tetragonal TiH2 by RPBE => cell length a 3.212 Å, c-axis lattice parameter 4.277 Å; vs experimental value: a = 4.44 Å (ε, face-centred tetragonal, face-centred tetragonal cell, cathodically formed hydride layer)
α-TiCr2 by DFT (PBEsol) (remark: not checked against measurements) => specific Sharvin conductance, (001) plane 0.614 ×10¹⁵ S/m², specific Sharvin conductance, (110) plane 0.623 ×10¹⁵ S/m², specific Sharvin conductance, (111) plane 0.617 ×10¹⁵ S/m², mean ballistic G/A, averaged over all planes 0.622 ×10¹⁵ S/m²